Simulation summary

| crystal | symmetry | case | method | remark | result |
|---|---|---|---|---|---|
| ZrPd₅Ga | P4/mmm | uniaxial [001] strain of -1% | HISS | - | density of states within about 0.2 eV of the Fermi level 0.140 states/eV per atom; energy relative to the unstrained cell 0.727 meV/atom; uniaxial stress, positive in tension -1.601 GPa |
| CoVO₄ | Cmmm | (100) plane strained biaxially by +1% | MS2 | - | density of states within about 0.2 eV of the Fermi level 0.271 states/eV per atom |
| CaAgPb2 | P4/nmm | - | vdW-DF-cx | doubtful | density of states within about 0.2 eV of the Fermi level 0.556 states/eV per atom |
| Mn₄Fe₃Ni | P4̄m2 | - | PBEsol | doubtful | density of states within about 0.2 eV of the Fermi level 0.841 states/eV per atom; spin polarisation near the Fermi level -15.38 %; largest spin moment on one atom 2.166 μB |
| MnFeGe₂ | P4/mmm | lattice fixed to that of MnFeSi₂ | PBEsol+SOC | - | density of states within about 0.2 eV of the Fermi level 0.780 states/eV per atom; largest spin moment on one atom 0.391 μB; largest orbital moment on one atom, in size 0.008 μB |
| VCrPt6 | P4/mmm | +1.5% biaxial strain in the (001) plane, other dimensions held | LDA | - | density of states within about 0.2 eV of the Fermi level 1.040 states/eV per atom; spin polarisation near the Fermi level 56.45 %; largest spin moment on one atom 2.963 μB |
| LiFePb₂O₆ | I4/m | - | PBEsol | - | density of states within about 0.2 eV of the Fermi level 0.315 states/eV per atom; spin polarisation near the Fermi level -20.93 %; largest spin moment on one atom 1.700 μB |
| La₂CoPtC | P4/mmm | - | optB88-vdW | - | density of states within about 0.2 eV of the Fermi level 0.534 states/eV per atom |
| TaMoRuIr5 | Pmm2 | - | LDA | - | density of states within about 0.2 eV of the Fermi level 0.522 states/eV per atom |
| Ba₂SnIn | Cm | uniaxial [100] strain of -3% | LDA | - | density of states within about 0.2 eV of the Fermi level 0.709 states/eV per atom; mean Fermi velocity 3.478 10⁵ m/s |
| Ru₂CuNiAl₄ | P4mm | - | LDA | - | density of states within about 0.2 eV of the Fermi level 0.541 states/eV per atom |
| Ti₂V₂C₃N | R3̄m | - | vdW-DF2 | - | density of states within about 0.2 eV of the Fermi level 0.533 states/eV per atom |
| Ir4HgGa3 | P4/mmm | - | PBEsol | - | density of states within about 0.2 eV of the Fermi level 0.406 states/eV per atom |
| Ti₂Ta₃V₃ | Immm | pressurized to 5 GPa | r2SCAN | - | density of states within about 0.2 eV of the Fermi level 1.425 states/eV per atom |
| Pd4In3Sn2Sb | P3m1 | on the lattice of Au4In3Sn2Sb | LDA | - | density of states within about 0.2 eV of the Fermi level 0.422 states/eV per atom |
| La₃In₂Ge₄ | C2/m | - | EV93 | - | density of states within about 0.2 eV of the Fermi level 0.465 states/eV per atom |